Relaxed structures from a DFT study of these cases:
- an O vacancy with added H near the interface of SiO2 on GaN(1-100)
- an O vacancy near the interface of SiO2 on GaN(1-100)

They can include metastable forms and reference structures, such as a clean host or a free molecule. Learned potentials proposed many of the starting structures, and made any amorphous part.

A periodic cell (Ga80H5N80O69Si35, net moment 1 μB), relaxed in r2SCAN:
269
Lattice="12.7344 0 0 0 10.3688 0 -0.7418 0.9081 25.2844" pbc="T T T"
N 10.888 4.722 0.396
Ga 10.9 2.75 0.58
N 4.574 4.859 0.64
Ga 10.928 7.954 0.633
Ga 1.387 8.061 0.603
N 10.845 9.909 0.639
N 1.46 10.051 0.587
Ga 1.4 2.813 0.672
N 7.707 4.633 0.689
N 1.393 4.766 0.659
Ga 7.729 8.034 0.676
Ga 4.59 2.901 0.797
Ga 4.545 8.079 0.797
N 4.619 10.033 0.816
Ga 7.726 2.719 0.931
N 7.693 10.002 0.89
Ga 12.515 0.257 1.484
Ga 9.333 5.383 1.531
Ga 12.476 5.442 1.456
N 12.506 2.207 1.56
Ga 2.962 5.499 1.593
N 9.332 7.33 1.603
N 12.54 7.394 1.575
Ga 9.339 0.231 1.712
Ga 2.982 0.3 1.682
N 9.399 2.176 1.712
N 2.976 2.251 1.672
Ga 6.168 5.445 1.655
N 2.916 7.44 1.665
N 6.155 7.388 1.675
Ga 6.145 0.285 1.827
N 6.109 2.224 1.825
N 12.494 4.804 3.336
Ga 12.501 2.842 3.401
N 2.962 4.827 3.429
N 9.334 4.793 3.405
Ga 9.332 7.99 3.442
Ga 12.519 8.025 3.409
N 12.518 9.99 3.362
Ga 9.36 2.841 3.508
Ga 2.959 2.872 3.493
N 6.144 4.818 3.49
Ga 2.935 8.043 3.493
Ga 6.149 8.018 3.513
N 9.335 9.947 3.512
N 2.959 10 3.489
Ga 6.141 2.869 3.599
N 6.139 9.967 3.6
Ga 1.341 5.448 4.329
Ga 10.932 5.438 4.329
Ga 7.757 0.246 4.447
Ga 10.948 0.243 4.362
Ga 1.344 0.267 4.358
Ga 4.532 0.265 4.45
N 1.347 2.223 4.366
N 4.528 2.219 4.449
N 7.765 2.205 4.44
N 10.95 2.199 4.394
Ga 7.758 5.441 4.385
Ga 4.538 5.46 4.396
N 1.346 7.398 4.394
N 4.534 7.405 4.414
N 7.751 7.385 4.411
N 10.936 7.386 4.356
Ga 10.921 2.849 6.219
Ga 1.352 2.854 6.204
N 1.352 4.809 6.182
N 4.548 4.81 6.233
N 7.743 4.803 6.227
N 10.916 4.803 6.183
Ga 1.358 8.034 6.23
Ga 10.92 8.029 6.193
N 1.358 9.991 6.199
N 10.926 9.983 6.202
Ga 7.75 2.849 6.264
Ga 4.542 2.858 6.265
Ga 4.539 8.034 6.257
Ga 7.735 8.028 6.252
N 4.537 9.984 6.266
N 7.739 9.979 6.27
Ga 12.509 0.26 7.124
N 2.938 2.209 7.135
N 12.503 2.213 7.131
Ga 9.338 5.442 7.141
Ga 12.499 5.445 7.124
Ga 2.941 5.452 7.129
N 9.342 7.393 7.144
N 12.495 7.393 7.129
Ga 9.344 10.624 7.147
N 6.148 2.211 7.164
N 9.341 2.211 7.174
Ga 6.148 5.445 7.154
N 2.947 7.401 7.178
N 6.133 7.395 7.175
Ga 2.939 10.622 7.154
Ga 6.134 10.62 7.168
Ga -0.247 2.857 8.953
Ga 2.954 2.851 8.954
Ga 6.149 2.852 8.992
Ga 9.321 2.855 9.011
N -0.242 4.806 8.974
N 2.948 4.806 8.965
N 6.151 4.806 8.999
N 9.329 4.804 8.985
Ga -0.239 8.042 8.961
Ga 2.945 8.031 9.042
Ga 6.118 8.026 9.027
Ga 9.336 8.038 8.976
N -0.231 9.993 8.952
N 2.947 9.981 8.984
N 6.127 9.978 8.994
N 9.329 9.994 8.981
N 1.351 2.204 9.83
N 4.549 2.183 9.868
N 10.916 2.224 9.923
Ga 7.752 5.428 9.936
Ga 10.908 5.442 9.925
Ga 1.353 5.474 9.876
Ga 4.541 5.457 9.886
N 1.317 7.405 9.897
N 7.746 7.381 9.881
N 10.925 7.393 9.912
Ga 1.356 10.609 9.893
Ga 4.532 10.583 9.931
Ga 7.72 10.639 9.883
Ga 10.931 10.634 9.883
N 7.723 2.229 9.958
N 4.533 7.402 10.015
Ga 1.347 2.88 11.601
Ga 4.557 2.85 11.654
N 1.374 4.844 11.722
N 4.552 4.796 11.703
Ga 10.962 8.038 11.731
Ga 7.774 8.055 11.675
N 1.355 9.993 11.713
N 7.715 10.005 11.689
N 10.943 9.987 11.696
Ga 7.7 2.862 11.816
Ga 10.922 2.88 11.75
N 7.775 4.803 11.8
N 10.895 4.825 11.781
Ga 1.419 8.027 11.813
N 4.523 9.959 11.77
Ga 4.526 8.004 11.949
N 2.929 2.244 12.504
N -0.181 2.187 12.606
N 9.329 2.18 12.633
Ga 2.981 5.498 12.619
N 9.354 7.453 12.648
Ga 9.329 10.616 12.576
Ga -0.228 5.432 12.7
Ga 6.147 5.432 12.663
N 6.287 7.369 12.694
Ga -0.216 10.568 12.674
Ga 2.925 10.574 12.719
Ga 6.13 10.551 12.701
N 6.071 2.165 12.753
Ga 9.339 5.473 12.808
N -0.237 7.368 12.829
N 3.434 7.165 13.401
H 9.368 2.457 13.616
H 2.816 4.401 14.032
Si 2.856 2.856 14.099
Si -0.016 2.836 14.218
O -0.184 4.423 14.226
O 5.969 4.471 14.201
O 6.162 9.574 14.244
O 9.292 9.823 14.186
H 2.873 10.328 14.225
Si 5.753 2.9 14.338
Si 6.492 8.006 14.347
Si 9.332 8.226 14.254
O -0.165 9.642 14.253
Si 12.247 8.085 14.458
O 9.421 4.998 14.575
O 1.478 2.455 14.795
O 4.222 2.559 14.846
O 7.973 7.671 14.933
O 10.712 7.76 14.929
O 11.634 1.979 15.041
Si 3.885 7.302 15.068
O 5.496 7.118 15.244
O 6.581 2.158 15.471
O 0.302 7.34 15.661
O 3.701 8.772 15.785
O 3.155 6.163 15.974
Si 9.316 4.701 16.155
O 7.862 4.109 16.525
Si 11.347 2.304 16.598
O 10.363 3.553 16.612
Si 7.23 2.68 16.855
O 8.226 1.46 17.128
O 9.552 5.882 17.226
O 0.017 2.708 17.275
Si 0.185 7.481 17.292
O 10.755 1.023 17.382
Si 3.927 9.079 17.37
O 0.459 9.057 17.541
Si 2.9 6.29 17.585
O 2.831 10.228 17.716
O 1.318 6.47 17.866
O 6.28 2.896 18.129
O 11.558 7.15 18.079
O 3.665 7.632 18.078
O 5.324 9.567 18.052
Si 9.348 1.085 18.189
O 3.5 5.012 18.355
Si 1.44 9.906 18.487
Si 10.156 6.517 18.578
Si 0.426 2.434 18.815
O 9.004 10.064 18.855
O 0.748 0.873 19.026
O 1.69 3.326 19.127
O 9.042 7.553 19.108
O 9.424 2.274 19.29
O 4.178 2.696 19.536
Si 3.119 3.9 19.474
Si 5.772 2.479 19.599
O 1.818 8.939 19.701
Si 5.661 9.769 19.651
O 11.97 2.906 19.78
O 6.094 0.937 19.907
O 10.438 5.584 19.9
Si 8.586 8.889 19.861
O 6.97 8.893 20.083
Si 10.586 2.397 20.419
O 4.328 9.458 20.545
O 6.448 3.357 20.789
Si 2.911 8.698 20.848
O 3.065 4.551 20.943
O 3.249 7.136 20.921
O 10.85 0.907 20.951
O 8.148 5.346 21.124
O 5.426 5.734 21.22
O 9.436 9.073 21.243
Si 9.751 5.09 21.295
O 10.075 3.506 21.47
Si 6.693 4.764 21.544
Si 3.834 5.807 21.569
O 12.069 8.994 21.771
Si 10.718 9.91 21.803
O 2.078 9.122 22.157
O 10.328 5.784 22.679
Si 0.594 9.291 22.788
O 0.331 10.883 23.094
O 6.728 4.69 23.167
O 3.457 5.778 23.152
O 10.545 10.438 23.316
O 2.633 0.913 23.832
O 8.215 11.06 23.811
O 8.264 6.642 23.936
O 5.428 11.096 23.873
Si 9.87 6.487 24.08
O 5.621 6.827 24.106
Si 1.096 1.305 24.247
Si 6.899 5.876 24.243
O 0.545 8.437 24.155
Si 9.747 1.054 24.278
O 10.443 7.944 24.349
O 10.092 2.619 24.351
O 0.782 2.868 24.352
Si 4.034 6.638 24.378
Si 6.862 1.188 24.532
Si 4.032 1.326 24.491
O 4.079 2.922 24.536
O 3.476 8.121 24.514
H 7.015 8.752 24.452
O 6.956 2.76 24.654
H 0.687 6.017 24.979

A periodic cell (Ga80H5N80O69Si35, net moment 1 μB), relaxed in r2SCAN:
269
Lattice="12.7344 0 0 0 10.3688 0 -0.7418 0.9081 25.2844" pbc="T T T"
N 10.896 4.711 0.405
Ga 10.907 2.738 0.589
N 4.578 4.845 0.628
Ga 10.935 7.943 0.645
Ga 1.394 8.05 0.605
N 10.852 9.897 0.641
N 1.465 10.04 0.592
Ga 1.406 2.802 0.681
N 7.716 4.62 0.694
N 1.399 4.755 0.663
Ga 7.74 8.021 0.69
Ga 4.596 2.887 0.801
Ga 4.551 8.064 0.797
N 4.624 10.019 0.821
Ga 7.734 2.707 0.943
N 7.699 9.989 0.899
Ga 12.522 0.245 1.493
Ga 9.342 5.37 1.544
Ga 12.485 5.43 1.467
N 12.513 2.195 1.567
Ga 2.97 5.486 1.593
N 9.344 7.318 1.618
N 12.55 7.383 1.581
Ga 9.348 0.218 1.722
Ga 2.987 0.287 1.689
N 2.983 2.238 1.679
N 9.408 2.163 1.721
Ga 6.172 5.432 1.655
N 2.922 7.428 1.667
N 6.16 7.375 1.679
Ga 6.149 0.272 1.835
N 6.114 2.212 1.831
N 12.506 4.792 3.344
Ga 12.511 2.829 3.41
N 2.972 4.816 3.432
N 9.348 4.78 3.415
Ga 12.532 8.013 3.42
N 12.528 9.977 3.369
Ga 9.373 2.828 3.518
Ga 2.967 2.86 3.5
N 6.153 4.807 3.493
Ga 2.942 8.031 3.499
Ga 6.158 8.005 3.519
Ga 9.351 7.977 3.459
N 9.351 9.934 3.523
N 2.967 9.987 3.496
Ga 6.149 2.858 3.606
N 6.149 9.954 3.608
Ga 1.352 5.435 4.337
Ga 10.947 5.426 4.342
Ga 10.964 0.229 4.377
Ga 1.352 0.255 4.367
N 1.357 2.211 4.375
N 7.776 2.192 4.446
N 10.963 2.186 4.407
Ga 4.547 5.449 4.4
Ga 7.769 5.428 4.389
N 1.356 7.386 4.409
N 4.54 7.394 4.422
N 7.763 7.372 4.416
N 10.956 7.375 4.382
Ga 7.77 0.234 4.452
Ga 4.54 0.253 4.456
N 4.537 2.207 4.456
Ga 1.362 2.842 6.213
Ga 10.939 2.837 6.231
N 1.364 4.797 6.193
N 4.557 4.801 6.242
N 7.759 4.792 6.233
N 10.937 4.792 6.199
Ga 1.369 8.024 6.246
Ga 10.952 8.015 6.225
N 1.367 9.98 6.213
N 10.949 9.97 6.223
Ga 4.552 2.849 6.271
Ga 7.766 2.839 6.268
Ga 4.546 8.024 6.264
Ga 7.756 8.017 6.253
N 4.545 9.974 6.275
N 7.757 9.968 6.278
N 2.949 2.201 7.147
Ga 2.95 5.44 7.137
Ga 9.356 5.43 7.147
Ga 12.518 5.434 7.143
N 6.162 2.203 7.167
N 9.355 2.2 7.184
N 12.518 2.198 7.154
Ga 6.162 5.436 7.151
N -0.204 7.385 7.197
N 2.952 7.391 7.203
N 6.148 7.385 7.17
N 9.363 7.381 7.155
Ga -0.208 10.612 7.153
Ga 2.946 10.614 7.16
Ga 6.149 10.614 7.162
Ga 9.362 10.613 7.155
Ga -0.231 2.845 8.971
Ga 2.959 2.844 8.961
Ga 6.167 2.85 8.988
Ga 9.339 2.845 9.016
N -0.22 4.801 9
N 2.954 4.801 8.984
N 6.166 4.803 9.004
N 9.35 4.795 8.996
Ga -0.188 8.025 9.043
Ga 6.144 8.025 9.005
Ga 9.365 8.029 8.981
N -0.207 9.974 8.995
N 2.955 9.976 8.998
N 6.143 9.975 8.993
N 9.349 9.983 8.995
Ga 2.954 8.03 9.055
N 1.366 2.183 9.856
N 4.564 2.19 9.869
N 10.931 2.212 9.944
Ga 7.77 5.423 9.931
Ga 10.924 5.429 9.941
Ga 1.368 5.466 9.905
Ga 4.556 5.453 9.877
N 7.763 7.374 9.873
Ga 1.377 10.587 9.932
Ga 4.549 10.598 9.909
Ga 7.736 10.637 9.878
Ga 10.943 10.622 9.906
N 7.737 2.224 9.963
N 4.55 7.399 9.994
N 10.946 7.382 9.95
N 1.393 7.407 10.078
Ga 1.347 2.876 11.613
Ga 4.575 2.853 11.649
N 1.361 4.835 11.748
N 4.56 4.807 11.713
Ga 7.776 8.057 11.652
N 4.531 9.981 11.75
N 7.717 10.003 11.689
N 10.946 9.978 11.732
Ga 7.715 2.857 11.812
Ga 10.928 2.868 11.767
N 7.788 4.798 11.803
N 10.899 4.814 11.803
Ga 10.946 8.029 11.763
N 1.387 9.961 11.78
Ga 4.576 8.039 11.852
Ga 1.397 8.029 11.993
N 2.945 2.265 12.512
N -0.169 2.175 12.629
Ga 2.979 5.444 12.605
Ga 6.166 5.422 12.649
N 6.253 7.369 12.636
Ga 9.324 10.607 12.598
N 9.333 2.172 12.653
Ga -0.241 5.413 12.735
N 9.323 7.446 12.667
Ga -0.214 10.563 12.706
Ga 2.962 10.612 12.727
Ga 6.139 10.566 12.688
N 6.08 2.172 12.756
Ga 9.342 5.464 12.817
N -0.254 7.355 12.9
N 3.119 7.335 13.158
H 9.366 2.454 13.635
H 2.844 4.415 14.046
Si 2.875 2.854 14.114
Si -0.002 2.825 14.239
O 5.998 4.481 14.202
O 6.086 9.57 14.224
O 9.179 9.807 14.204
H 2.925 10.413 14.238
Si 5.774 2.91 14.338
O -0.172 4.41 14.261
Si 6.388 8 14.285
Si 9.234 8.211 14.271
O -0.209 9.638 14.29
Si 12.161 8.093 14.511
O 9.482 5.027 14.591
O 1.499 2.456 14.812
O 4.243 2.581 14.861
Si 3.656 7.428 14.909
O 7.847 7.636 14.914
O 5.25 7.107 15.008
O 10.62 7.781 14.963
O 11.647 1.961 15.057
O 6.605 2.164 15.466
O 0.201 7.356 15.719
O 3.6 8.858 15.702
O 2.935 6.281 15.816
Si 9.363 4.71 16.163
O 7.904 4.117 16.492
Si 11.364 2.291 16.614
O 10.401 3.557 16.63
Si 7.257 2.701 16.843
O 8.225 1.466 17.138
O 9.584 5.883 17.247
O 0.044 2.67 17.279
Si 0.12 7.531 17.345
Si 3.879 9.107 17.303
O 10.754 1.02 17.395
Si 2.812 6.321 17.463
O 0.418 9.108 17.559
O 2.797 10.253 17.691
O 1.262 6.507 17.877
O 3.634 7.63 17.947
O 5.283 9.569 17.99
O 6.307 2.975 18.102
Si 9.344 1.074 18.197
O 3.432 5.011 18.164
O 11.509 7.231 18.162
Si 1.428 9.929 18.499
Si 10.128 6.525 18.621
Si 0.431 2.445 18.833
O 9.01 10.031 18.825
O 0.775 0.894 19.088
O 1.672 3.369 19.136
O 8.972 7.518 19.141
O 9.408 2.252 19.309
Si 3.114 3.966 19.376
O 4.179 2.768 19.452
Si 5.768 2.531 19.553
Si 5.634 9.812 19.587
O 1.828 8.923 19.673
O 6.082 0.978 19.807
O 11.95 2.914 19.765
O 10.441 5.583 19.925
Si 8.554 8.89 19.856
O 6.934 8.936 20.045
Si 10.583 2.385 20.424
O 4.3 9.557 20.495
O 6.431 3.364 20.778
O 3.096 4.663 20.821
Si 2.918 8.752 20.838
O 10.864 0.894 20.94
O 3.343 7.219 20.924
O 8.165 5.324 21.144
O 5.471 5.761 21.207
O 9.412 9.083 21.232
Si 9.766 5.075 21.322
O 10.085 3.49 21.484
Si 3.88 5.858 21.538
Si 6.704 4.76 21.551
O 12.058 8.988 21.771
Si 10.706 9.903 21.8
O 2.064 9.154 22.136
O 10.351 5.768 22.698
Si 0.583 9.297 22.787
O 3.483 5.779 23.114
O 0.321 10.886 23.101
O 6.715 4.674 23.172
O 10.536 10.433 23.309
O 2.634 0.9 23.836
O 8.215 11.051 23.816
O 8.273 6.614 23.93
O 5.432 11.084 23.88
Si 9.879 6.473 24.095
O 5.631 6.818 24.108
O 0.553 8.437 24.149
Si 6.905 5.86 24.25
Si 9.747 1.044 24.285
Si 1.099 1.298 24.255
O 10.093 2.609 24.356
O 0.791 2.862 24.358
Si 4.041 6.624 24.366
O 10.441 7.936 24.356
Si 6.864 1.177 24.543
Si 4.034 1.312 24.498
O 4.08 2.908 24.539
O 3.48 8.106 24.508
H 7.04 8.732 24.466
O 6.959 2.749 24.663
H 0.69 6.003 24.982

A periodic cell (Ga80H5N80O69Si35, charge -1), relaxed in r2SCAN:
269
Lattice="12.7344 0 0 0 10.3688 0 -0.7418 0.9081 25.2844" pbc="T T T"
N 10.894 4.714 0.393
Ga 10.906 2.742 0.585
N 4.58 4.851 0.624
Ga 10.933 7.945 0.642
Ga 1.393 8.054 0.607
N 10.85 9.901 0.634
N 1.467 10.044 0.582
Ga 1.406 2.805 0.676
N 7.715 4.625 0.686
N 1.399 4.758 0.655
Ga 7.738 8.026 0.685
Ga 4.596 2.893 0.799
Ga 4.55 8.07 0.798
N 4.625 10.026 0.813
Ga 7.735 2.711 0.94
N 7.699 9.994 0.89
Ga 12.522 0.248 1.491
Ga 9.342 5.374 1.543
Ga 12.484 5.432 1.465
N 12.512 2.198 1.558
Ga 2.968 5.489 1.593
N 9.342 7.322 1.609
N 12.548 7.386 1.574
Ga 9.347 0.222 1.72
Ga 2.987 0.292 1.688
N 2.983 2.243 1.671
N 9.407 2.166 1.714
Ga 6.172 5.437 1.657
N 2.922 7.431 1.662
N 6.16 7.38 1.673
Ga 6.15 0.276 1.833
N 6.115 2.216 1.824
N 12.505 4.792 3.336
Ga 12.511 2.831 3.407
N 2.972 4.816 3.425
N 9.347 4.781 3.407
Ga 12.53 8.014 3.418
N 12.528 9.978 3.361
Ga 9.372 2.83 3.517
Ga 2.966 2.862 3.498
N 6.153 4.808 3.488
Ga 2.942 8.032 3.498
Ga 6.158 8.007 3.518
Ga 9.348 7.978 3.455
N 9.35 9.935 3.516
N 2.967 9.988 3.489
Ga 6.149 2.859 3.605
N 6.148 9.956 3.601
Ga 1.351 5.434 4.336
Ga 10.946 5.425 4.34
Ga 10.963 0.229 4.375
Ga 1.352 0.255 4.366
N 1.356 2.21 4.368
N 4.537 2.207 4.45
N 7.775 2.192 4.44
N 10.962 2.186 4.4
Ga 4.546 5.449 4.4
Ga 7.769 5.429 4.389
N 1.355 7.386 4.402
N 4.54 7.394 4.415
N 7.762 7.373 4.409
N 10.953 7.374 4.372
Ga 7.769 0.234 4.451
Ga 4.539 0.254 4.455
Ga 1.361 2.84 6.21
Ga 10.937 2.835 6.229
N 1.363 4.794 6.187
N 4.557 4.799 6.237
N 7.758 4.79 6.229
N 10.934 4.79 6.192
Ga 1.368 8.021 6.244
Ga 10.948 8.014 6.22
N 1.367 9.977 6.207
N 10.946 9.968 6.216
Ga 4.551 2.847 6.269
Ga 7.764 2.838 6.267
Ga 4.545 8.022 6.263
Ga 7.755 8.015 6.251
N 4.545 9.972 6.271
N 7.756 9.967 6.273
N 2.948 2.197 7.141
N 12.517 2.195 7.148
Ga 2.948 5.438 7.137
Ga 9.354 5.428 7.146
Ga 12.516 5.432 7.14
Ga -0.21 10.609 7.149
N 6.161 2.2 7.164
N 9.354 2.198 7.18
Ga 6.16 5.434 7.151
N -0.209 7.382 7.183
N 2.953 7.388 7.197
N 6.148 7.383 7.166
N 9.36 7.379 7.151
Ga 2.946 10.611 7.159
Ga 6.148 10.611 7.163
Ga 9.36 10.611 7.154
Ga -0.232 2.841 8.968
Ga 2.959 2.84 8.958
Ga 6.165 2.847 8.989
Ga 9.337 2.842 9.015
N -0.224 4.795 8.995
N 2.954 4.796 8.981
N 6.165 4.799 9.003
N 9.347 4.792 8.995
Ga -0.192 8.02 9.031
Ga 6.141 8.02 9.006
Ga 9.361 8.025 8.98
N -0.211 9.971 8.988
N 2.955 9.971 8.996
N 6.143 9.971 8.992
N 9.346 9.98 8.993
Ga 2.953 8.024 9.055
N 1.365 2.177 9.85
N 4.563 2.183 9.868
N 10.928 2.208 9.941
Ga 4.554 5.45 9.878
Ga 7.767 5.419 9.932
Ga 10.923 5.427 9.939
Ga 1.366 5.463 9.901
N 7.762 7.371 9.876
N 10.943 7.378 9.946
Ga 1.374 10.582 9.927
Ga 4.547 10.591 9.91
Ga 7.734 10.633 9.879
Ga 10.941 10.618 9.902
N 7.736 2.221 9.964
N 4.551 7.396 9.997
N 1.384 7.402 10.059
Ga 4.573 2.849 11.647
Ga 1.345 2.87 11.607
N 1.358 4.828 11.745
N 4.561 4.801 11.714
Ga 7.774 8.053 11.656
N 7.716 9.999 11.692
N 10.945 9.974 11.729
Ga 7.711 2.855 11.812
Ga 10.927 2.866 11.762
N 7.787 4.797 11.808
N 10.898 4.812 11.805
Ga 10.947 8.026 11.758
N 1.384 9.961 11.775
N 4.533 9.979 11.754
Ga 4.566 8.033 11.863
Ga 1.405 8.023 11.978
N 2.942 2.259 12.513
N -0.172 2.171 12.63
Ga 2.977 5.459 12.601
Ga 9.324 10.606 12.594
N 9.332 2.17 12.653
Ga -0.237 5.411 12.729
Ga 6.162 5.419 12.651
N 6.256 7.367 12.653
N 9.325 7.445 12.673
Ga -0.214 10.557 12.7
Ga 2.959 10.605 12.725
Ga 6.138 10.562 12.69
N 6.078 2.169 12.763
Ga 9.342 5.463 12.815
N -0.257 7.352 12.9
N 3.153 7.326 13.207
H 9.365 2.454 13.634
H 2.832 4.405 14.048
Si 2.87 2.853 14.112
Si -0.002 2.822 14.234
O 5.994 4.48 14.211
O 6.098 9.572 14.234
O 9.197 9.81 14.207
H 2.924 10.405 14.237
Si 5.766 2.909 14.338
O -0.173 4.408 14.263
Si 6.402 8.002 14.297
Si 9.246 8.214 14.272
O -0.21 9.637 14.293
Si 12.168 8.09 14.505
O 9.473 5.019 14.596
O 1.495 2.446 14.814
O 4.237 2.576 14.865
Si 3.688 7.416 14.936
O 7.864 7.644 14.928
O 10.628 7.779 14.973
O 11.645 1.966 15.062
O 5.286 7.117 15.06
O 6.597 2.168 15.474
O 0.211 7.357 15.72
O 3.612 8.852 15.729
O 2.968 6.273 15.856
Si 9.357 4.71 16.165
O 7.899 4.121 16.514
Si 11.364 2.299 16.613
O 10.394 3.558 16.643
Si 7.252 2.701 16.845
O 8.228 1.469 17.137
O 9.584 5.886 17.247
O 0.042 2.682 17.283
Si 0.128 7.533 17.341
Si 3.888 9.109 17.321
O 10.76 1.027 17.404
Si 2.825 6.328 17.492
O 0.425 9.111 17.561
O 2.808 10.258 17.71
O 1.269 6.515 17.89
O 3.639 7.64 17.985
O 5.293 9.574 18.008
O 6.303 2.958 18.111
Si 9.345 1.079 18.196
O 3.441 5.022 18.208
O 11.517 7.231 18.161
Si 1.431 9.934 18.503
Si 10.134 6.528 18.616
Si 0.428 2.45 18.834
O 9.008 10.038 18.827
O 0.773 0.9 19.086
O 1.668 3.373 19.145
O 8.981 7.525 19.139
O 9.403 2.255 19.312
Si 3.113 3.959 19.397
O 4.173 2.755 19.459
Si 5.763 2.523 19.562
Si 5.637 9.806 19.605
O 1.821 8.933 19.685
O 6.077 0.973 19.836
O 11.948 2.919 19.767
O 10.44 5.585 19.922
Si 8.56 8.893 19.858
O 6.941 8.934 20.056
Si 10.58 2.389 20.425
O 4.305 9.533 20.509
O 6.424 3.368 20.78
Si 2.914 8.739 20.842
O 10.865 0.897 20.936
O 3.099 4.636 20.851
O 3.317 7.197 20.911
O 8.16 5.326 21.134
O 5.464 5.766 21.204
O 9.419 9.086 21.232
Si 9.762 5.08 21.318
O 10.08 3.494 21.482
Si 6.699 4.765 21.549
Si 3.873 5.851 21.546
O 12.063 8.992 21.768
Si 10.712 9.907 21.801
O 2.068 9.141 22.143
O 10.348 5.776 22.689
Si 0.586 9.297 22.789
O 3.476 5.787 23.119
O 0.329 10.888 23.092
O 6.713 4.678 23.166
O 10.54 10.442 23.305
O 2.638 0.909 23.825
O 8.215 11.056 23.806
O 8.27 6.615 23.914
O 5.433 11.094 23.869
Si 9.876 6.478 24.091
O 5.63 6.821 24.094
O 0.548 8.438 24.148
Si 6.903 5.865 24.247
Si 9.746 1.049 24.283
Si 1.102 1.302 24.251
O 10.091 2.615 24.347
O 0.79 2.865 24.348
O 10.433 7.944 24.345
Si 4.042 6.633 24.37
Si 6.866 1.182 24.538
Si 4.036 1.319 24.494
O 4.081 2.916 24.532
O 3.485 8.117 24.503
H 7.031 8.739 24.459
O 6.962 2.755 24.657
H 0.69 6.009 24.975
